Calculated properties

At the r²SCAN+rVV10 level, Mo(110) with 1/4 ML of substitutional Pb in the topmost layer (remark: the added element's arrangement is assumed) shows a work function of 4.33 eV. At the ωB97M-V/SMD//B3LYP-D4 level, B–O bond scission by NH<sub>3</sub>(aq) in the B(OH)<sub>2</sub>-OSi(OH)<sub>3</sub> cluster model of borosilicate glass (microsolvated by 3 extra waters, 1 mol/L etchant, associative route) (remark: this method missed its lab check) shows a Gibbs energy of the product complex relative to the separated reactants (25 °C) of 16.5 kJ/mol. At the r2SCAN level, β-Ga2O3 (C2/m) with Hf on 2.5% of the Ga sites (9.5×10²⁰ cm⁻³) (periodic array of neutral dopants, site beside 6 O, at the undoped r2SCAN lattice) (remark: not checked against measurements) shows a change from spin-orbit coupling in the Fermi level's depth in the band (undoped host with as many electrons in rigid bands) of 0.000 eV. At the r²SCAN-D4//ωB97X-D3(BJ) level, the gas-phase dissociation Ir(OMe) → Ir + OCH3 (remark: not checked against measurements) shows a bond dissociation energy at 0 K of 2.97 eV.